| formula | symmetry | system | functional | result |
|---|---|---|---|---|
| N3Ti2Zr(10-10) surface | P-3m1, no. 164 | 5.3 Å film | PBEsol | work function 4.10 eV |
| wurtzite gallium(III) arsenide | P63mc, no. 186 | substitutional Sn impurity at the Ga site, 1 in 24 | PET-OMat-S (machine-learned potential) | substitution energy 0.80 eV |
| Cu3Al | Pmmm | neutral Al vacancy, 32-atom cell | r2SCAN | mean outward NN displacement Δr around the defect -0.040 Å; maximum atomic displacement in the host lattice 0.075 Å |
| AlGaN2(11-20) surface | R3m, no. 160 | 7.9 Å film | PBE | conduction band minimum below the vacuum level 3.79 eV |